Computed values

| crystal | case | method | remark | result |
|---|---|---|---|---|
| freestanding (001)-oriented ZrO2 thin film 2 cation layers thick, cut from the ferroelectric orthorhombic Pca2_1 phase | P along c, adsorption of 1 OH⁻ on the P+ surface and 1 H⁺ on the P− surface per 27 Å² | r2SCAN on r2SCAN+rVV10 geometries | not checked against measurements; it may have no barrier to the lower form; rough, as the bare film leaves this phase; only metastable | reaction energy relative to the bare film per pair of charges added to the surfaces, with uptake of H2O (negative if favorable) -0.671 eV |
| freestanding (011)-oriented Hf0.5Zr0.5O2 thin film 8 cation layers thick, cut from the ferroelectric orthorhombic Pca2_1 phase | polar axis c, Hf and Zr in alternate planes, with 1 × (O replaced by N on the positive face and O replaced by F on the negative face) per 37 Å² cell | HSE06 on r2SCAN+rVV10 geometries | not checked against measurements; rough, as the bare film leaves this phase | energy change from the bare film (per pair of charges put on the faces, taking up HF and NH3 and giving off H2O, negative if favorable) 1.861 eV |
| 5-cation-layer unsupported (011) slab of polar Pmn2_1 HfO2 | indexed using lattice constants 3.4 × 5.1 × 3.8 Å, F⁻ addition at the (+) surface and O-to-F exchange at the (−) surface, 1 of each per lateral cell of 43 Å² | LDA on r2SCAN+rVV10 geometries | not checked against measurements; includes the effect of the field from its faces' net charge; it may have no barrier to the lower form; rough, as the bare film leaves this phase; only metastable | energy change relative to the clean slab per surface charge pair added, with HF uptake and H2O release (negative if favourable) -0.855 eV |